First-principles data

crystal  space group  case  theory  net spin moment of the cell [μB]  largest spin moment on one atom [μB]
BTO  #6  neutral barium vacancy, 30 atoms per supercell  r2SCAN meta-GGA  2  0.226